First-principles data

Pb₃S₂Se (10-10) (P-3m1, #164), t_film = 7.3 Å by HSE03 -> computed bandgap 1.36 eV